Computed values

Nb2WMn (P4/mmm)
functional: r²SCAN
universal anisotropy index: 0.61